Q: What does PBEsol on r²SCAN+rVV10 geometries give for an isolated slab with 6 metal-atom layers built from bulk P42/nmc Hf0.5Zr0.5O2 in the (001) orientation (indexed on a 3.6 × 3.6 × 5.2 Å cell, Hf and Zr in alternate planes, at +1.5% biaxial strain, bare, held to its symmetry) (remark: not checked against measurements)?
A: The bulk energy difference ΔE (equally strained parent crystal minus unstrained monoclinic P21/c) is 138.0 meV per cation.

Task: estimate the r²SCAN on r²SCAN+rVV10 geometries result for a freestanding (110)-oriented ZrO2 thin film 8 cation layers thick, cut from the ferroelectric orthorhombic Pca2_1 phase (polar c axis, -3% in-plane biaxial strain, unpassivated) (remark: not checked against measurements).
Answer: bulk energy difference ΔE (equally strained parent crystal minus unstrained monoclinic P21/c) 146.6 meV per cation

Q: What does LDA on r²SCAN+rVV10 geometries give for free-standing HfO2(111) (rhombohedral R3 parent phase, thickness of 5 cation layers) (indexed on a 5.1 × 5.1 × 5.1 Å cell, at -1.5% biaxial strain, bare, faces named by its polarization as cut) (remark: not checked against measurements)?
A: The bulk energy difference ΔE (equally strained parent crystal minus unstrained monoclinic P21/c) is 179.4 meV per cation.